DFT results

According to r²SCAN, Cd3SnSe4 [I-42m, No. 121] (+2% strain applied along the [100] axis) has a volume of 31 Å³/atom.
At the r²SCAN level, Ba2MgAu [P4/mmm, No. 123] shows a formation energy of -0.4 eV/atom.
According to GGA-PBEsol, SrYLiSe3 [Cmcm, No. 63] has a formation energy of -1.8 eV/atom.
At the PET-MAD-S 1.6 (machine-learned potential) level, HfV3C4 [Pm-3m, No. 221] shows a transverse speed of sound in a polycrystal of 4.382 km/s and an elastic Debye temperature of 673.0 K.